Calculated properties

- FeGa$_{2}$S$_{4}$, Cu-for-Fe substitution (Cu$_\text{Fe}$) in a sheet, substituted fraction x = 1/4: PET-OMat-S (machine-learned potential) ΔE$_{sub}$ -0.63 eV
- corundum-type In2O3 [R-3c]: PBE0@PBE theoretical electronic band gap 3.12 eV; vs expt.: band gap 3.0 eV (corundum type, approximate)